Calculated properties

[SOGGA] Mg3Cu4Sn in I4/mmm: volume = 15.2 Å³ per atom
[MACE-MPA-0 (machine-learned potential)] CsRbAgSb in P2_1/m: bulk modulus = 15 GPa